Calculated properties

1. Be1 Te1 (space group No. 216): r²SCAN+rVV10 theoretical density 5.06 g/cm^3, energy relative to competing phases -461 meV atom⁻¹, cohesive energy per atom 3.66 eV/atom [measured: density 5.09 g/cm³ (zincblende, calculated (X-ray) density), cohesive energy 661 kJ/mol (heats of formation)]
2. Al1 As4 Cu1 Si2 (space group No. 82): DFT-r2SCAN theoretical density 4.40 g/cm^3, energy relative to competing phases -7 meV atom⁻¹, cohesive energy per atom 3.78 eV/atom
3. Au2 Hf1 Sc1 (space group No. 225): revTPSS theoretical density 13.50 g/cm^3, electronic density of states at the Fermi level N(E_F) 0.98 per eV per atom
4. Bi1 In1 O2 (space group No. 194): r²SCAN+rVV10 theoretical density 8.90 g/cm^3, energy relative to competing phases 59 meV atom⁻¹, cohesive energy per atom 4.14 eV/atom, electronic density of states at the Fermi level N(E_F) 0.13 per eV per atom